Crystal & System & Method & Remark & Thermodynamically stable charge state with E$_F$ at the valence band maximum of amorphous Si$_3$N$_4$ [e] & q(E$_F$ = E$_{CBM}$), a-Si$_3$N$_4$ [e] \\
\hline
As-for-Si substitution near the SiO$_2$/Si$_3$N$_4$ interface & at a depth of 1.1 Å in amorphous SiO$_2$ from interface 2, with 1 N and 3 O nearest neighbors & HSE & one site in one model; shallow levels aren't counted & 1 & -1 \\